compound & case & theory & remark & result \\
\hline
atomic Si adsorbed on Si-terminated PtSi(011) (axes b < a < c) precovered with 15.8 Si per nm² & 1.58 nm² surface supercell & optB88-vdW//rev-vdW-DF2 & the same calculation in rev-vdW-DF2 missed its lab check on clean surfaces; the search may have missed a lower arrangement of the layer & formation energy with SiH$_4$(g) and H$_2$(g) as reference states 0.23 eV; ΔΔE_ads vs. clean surface (positive = weaker binding) 0.07 eV \\
CCCC* on Al/Ru-terminated RuAl(110) & - & r²SCAN+rVV10//rev-vdW-DF2 & the same calculation in rev-vdW-DF2 missed its lab check; the slab's lower magnetic state isn't used & formation energy with CH$_4$(g) and H$_2$(g) as reference states 6.55 eV \\
vacant O site near the boundary between Al$_2$SiO$_5$ and GaN(0001) & 3.0 Å into the amorphous Al2SiO5 from interface 1, the Ga face, (0001), of GaN against Al2SiO5, at a site bonded to 1 Al + 1 Si, Fermi level at the VBM of GaN, against O2 molecules & HISS & one site in one model; not checked against measurements & formation energy of the +1 charge state 4.16 eV; formation energy of the 0 charge state 6.02 eV \\
O interstitial near the amorphous Al$_2$O$_3$/monolayer MoS$_2$ interface & 5.5 Å into the amorphous Al2O3 from interface 1, bonded to 2 Al + 1 O at charge +1, bonded to 3 Al at charge -2, Fermi level at the VBM of monolayer MoS2, against O2 molecules & r²SCAN+rVV10 & one site in one model; not converged with the cell's size; its depth differs with its charge; not checked against measurements & formation energy of the -2 charge state 1.55 eV \\
Cl-precovered Ru(0001) (5.9 Cl per nm²) with adsorbed CH$_2$OH & 1.02 nm² surface supercell & r²SCAN+rVV10//rev-vdW-DF2 & the same calculation in rev-vdW-DF2 missed its lab check on clean surfaces & formation energy referenced to gas-phase CH$_4$, H$_2$O and H$_2$ 0.98 eV; ΔΔE_ads vs. clean surface (positive = weaker binding) 0.24 eV \\
C on Si's site near the interface of nitrided SiO2 on the polar faces of 4H-SiC & 0.9 Å into the amorphous SiO2 from interface 2, the C face, (000-1), of 4H-SiC against nitrided SiO2, at a site bonded to 1 C + 3 O, Fermi level at the VBM of 4H-SiC, against graphite and Si & HSE06 & one site in one model; its depth differs with its charge; not checked against measurements & formation energy of the +1 charge state 5.45 eV; formation energy of the -1 charge state 9.42 eV \\
near-interfacial O_i defect in a heterostructure of HfO$_2$/SiO$_2$ on Si$_{0.5}$Ge$_{0.5}$(001) epitaxially strained to Si & 0.1 Å into the amorphous SiO2 from interface 1, the upper (001) face of Si0.5Ge0.5 against SiO2, bonded to 2 Si at charge 0, bonded to 2 Si at charge -2, Fermi level at the VBM of Si0.5Ge0.5, against O2 molecules & HISS & one site in one model; the defect moves or rebonds away from this site; not converged with the cell's size; not checked against measurements & formation energy of the 0 charge state -4.19 eV; formation energy of the -1 charge state -1.85 eV \\
near-interfacial V_O center in the Al$_2$O$_3$ (amorphous)/β-Ga$_2$O$_3$($\bar{2}$01) stack & 5.0 Å into the amorphous Al2O3 from interface 1, at a site bonded to 3 Al, Fermi level at the VBM of β-Ga2O3, against O2 molecules & r2SCAN & one site in one model; a lower structure may be missing; not checked against measurements & formation energy of the +2 charge state -0.88 eV \\
atomic H adsorbed on Al-terminated Al3Ti(110) precovered with 10.7 C per nm² & 1.4 nm² cell & RPBE//rev-vdW-DF2 & the same calculation in rev-vdW-DF2 missed its lab check on clean surfaces; the surface itself rearranges; the layer rearranges into a lower form than its reference; the layer has a lower arrangement that the search missed; may include a further rebuilding of the surface & E$_f$ [reference species: H$_2$(g)] -0.61 eV; ΔΔE_ads vs. clean surface (positive = weaker binding) -0.63 eV \\
NH$_2$NH on Mo(321) at an initial Cp coverage of 2.4 nm⁻² & 1.67 nm² surface supercell & optB88-vdW//rev-vdW-DF2 & the same calculation in rev-vdW-DF2 missed its lab check on clean surfaces; the layer has a lower arrangement that the search missed & formation energy with NH$_3$(g) and H$_2$(g) as reference states 0.20 eV \\
V_Si near the Si$_3$N$_4$/Si(001) interface & 5.4 Å past interface 1 into silicon, position bonded to 4 Si, electron chemical potential at the Si VBM, atomic chemical potential from Si & r2SCAN & one site in one model; not checked against measurements & formation energy of the +2 charge state 3.68 eV; formation energy of the +1 charge state 3.38 eV; formation energy of the 0 charge state 3.17 eV; formation energy of the -1 charge state 3.86 eV; formation energy of the -2 charge state 4.75 eV \\
CCH$_2$CHCC on Ir(100) & - & rev-vdW-DF2 & this method missed its lab check & formation energy with CH$_4$(g) and H$_2$(g) as reference states 4.40 eV \\